First-principles data

CH3C(C)O* → CH3CC* + O* step on the Si-terminated RhSi(011) slab (MnP prototype, axes b < a < c) | rev-vdW-DF2 (remark: not checked against measurements) | reaction energy with each species adsorbed separately 0.67 eV
the reaction RuO(C2H4)F3* → RuOF3* + C2H4* on Ru(0001) | optB88-vdW//rev-vdW-DF2 (remark: this method puts whole depositions too far uphill) | reaction energy with each species adsorbed separately -0.43 eV
the reaction Mo(CH3C(CH2)(CH3)N)((CH3)3CN)(N(CH3)2)2* → Mo((CH3)3CN)(N(CH3)2)2* + CH3C(CH2)(CH3)N* on Mo(111) | RPBE//rev-vdW-DF2 (remark: this method puts whole depositions too far uphill) | reaction energy with each species adsorbed separately -2.35 eV
hydrogen-passivated Si0.5Ge0.5(100)-2×1 surface with a single H bonded to every dimer atom, etch step F2(g) → F (on the site's neighbour Ge) + F (on the site's neighbour Ge), with the surface's Ge-Ge parted (the first reaction of F2 near the Si-Ge back bond of (*Ge)(*GeH)(*Si)SiH), at a site with one Si that starts bonded to H at 1.49, Si at 2.36, Ge at 2.40 and Ge at 2.45 Å, 1.22 nm² cell | HSE06-D3(BJ)//r²SCAN+rVV10 (remark: not checked against measurements; its electronic state is in doubt; one random arrangement of the alloy) | energy of the product state with respect to the non-interacting reactants -3.75 eV